DFT results

| Crystal | Symmetry | System | Functional | Remark | Result |
|---|---|---|---|---|---|
| ordered Bi2SbTe2.5Se0.5 | P3m1 | +2% biaxial strain in the (0001) plane | PBE+D3(BJ) | - | total energy per atom referenced to zero strain 5.272 meV atom⁻¹; mean biaxial stress (tension positive) 1.299 GPa |
| WMo6 | R-3 | -1% biaxial strain in the (0001) plane | PBEsol | - | εzz (z normal to the (0001) plane) 1.053 % |
| CoInBa3O6 | R-3c | - | PBE+U | - | lattice parameter along the a axis 10.19 Å; unit cell dimension c 11.40 Å |
| WTa3C4 | R-3m | - | PET-MAD-S 1.6 (machine-learned potential) | - | compression modulus 278 GPa |
| ordered Sn0.5Ge0.5S0.5Se0.5 | Pm | +0.75% shear strain between [010] and [100] | rev-vdW-DF2 | - | total energy per atom referenced to zero strain 0.167 meV atom⁻¹; τ 0.297 GPa |
| Hf2TiS3Se3 | P3m1 | - | PET-OMAD-S+D3(BJ) (machine-learned potential) | without LO-TO splitting | top zone-centre optical mode 341 cm^-1 |
| ZnSiN2 | P3m1 | -0.5% uniaxial strain along [0001] | PBE | - | calculated minimum vertical band gap 0.685 eV |
| In6As5N | P31m | +2.4% biaxial strain in the (0001) plane, other dimensions held | r2SCAN | - | avg. NN distance rNN 2.477 Å; min. N–1NN distance 2.218 Å; largest N–ligand distance in the first coordination shell 2.251 Å |